| Formula | Symmetry | System | Theory | Remark | Result |
|---|---|---|---|---|---|
| Sb$_{2}$SeTe$_{2}$ | No. 10 | 2D sheet, 3 monolayers | SG4 | - | ionization potential (IP) 4.8 eV |
| Pd$_{8}$Cd$_{3}$Ga | No. 1 | - | optPBE-vdW | - | calculated band gap 0.0 eV |
| ScCo$_{6}$Ge$_{4}$Si$_{2}$ | No. 191 | - | PBEsol | - | bulk modulus B$_{0}$ 194 GPa |
| Zr$_{2}$IrCo | No. 166 | neutral antisite Co on the Zr sublattice, 32 atoms per supercell | r2SCAN | - | mean outward relaxation of the nearest neighbours around the defect 0.049 Å; displacement d$_{max}$ of the most displaced host atom 0.149 Å |
| ScCu$_{2}$Zn$_{10}$ | No. 2 | neutral B interstitial, 26 atoms per supercell | AM05 | - | electronic DOS in a window of about ±0.4 eV centered on the Fermi energy 0.249 states/eV per atom |
| Sc$_{2}$InAl$_{3}$N$_{6}$ | No. 25 | Zn-for-Al substitution (site 3 of 3), substituted fraction x = 1/12 | r2SCAN | - | ΔE$_{sub}$ 4.1 eV |
| ThFr$_{2}$I$_{6}$(10$\bar{1}$0) surface | #164 | 14.5 Å film | r2SCAN | - | calculated band gap 3.5 eV |
| Zr$_{5}$Ir$_{3}$ | No. 193 | Au-for-Ir substitution, doped with 8.33% gold | r2SCAN | - | cell parameter a 8.078 Å; c lattice constant 5.499 Å; avg. dopant–NN distance (11 neighbors) 2.983 Å; change in cell volume per atom 0.669 % |
| Pb$_{3}$SnSe$_{4}$ | No. 139 | (100) surface plane, thickness t = 12.1 Å | LDA | - | ionization potential (IP) 4.5 eV |
| ScPdP | No. 189 | (10-10) surface plane, thickness t = 11.3 Å | HSE06 | doubtful: it includes the strain energy of another functional's geometry | E$_{surf}$ 1.8 J/m2 |
| GdCoC | No. 131 | - | PBEsol+DMFT | - | largest paramagnetic-state d-shell local moment at long times 0.653 μB; largest equal-time local magnetic moment of any d shell 1.534 μB |
| GdB$_{2}$ | - | slab cut parallel to the (11-20) plane, approximately 8 Å thick, with Sc on the outermost Gd sites | PBEsol | - | electronic DOS in a window of about ±0.2 eV centered on the Fermi energy 0.442 states/eV per atom; spin polarization near the Fermi level -26.20 %; maximum site-projected spin moment 6.992 μB |
| MgSc$_{4}$AgZn$_{2}$ | No. 166 | - | r2SCAN | - | cell parameter a 4.823 Å; c lattice constant 23.67 Å; crystal density 4.625 g/cm³; avg. NN distance r$_{NN}$ 2.894 Å; smallest interatomic separation 2.850 Å |
| In$_{2}$Al$_{5}$As$_{4}$Sb$_{3}$ | No. 8 | neutral antisite As on the Al sublattice (site 4 of 5), 42 atoms per supercell | rMS-RPBEl | - | net μ$_{spin}$ per cell 0.001 μB; maximum site-projected spin moment 0.000 μB |
| Ca$_{2}$Rh$_{3}$CuSb$_{4}$ | No. 21 | Hf-for-Ca substitution, substituted fraction x = 1/6 | r2SCAN | - | electronic DOS in a window of about ±0.4 eV centered on the Fermi energy 0.487 states/eV per atom |
| Sc$_{2}$Zr$_{2}$BiAs | No. 107 | neutral vacancy on the Sc sublattice (9-fold site), 30-site supercell, all Δμ = 0 relative to the elemental phases | r2SCAN+SOC | doubtful: it includes the strain energy of another functional's geometry | defect formation enthalpy ΔH$_{f}$ 2.1 eV |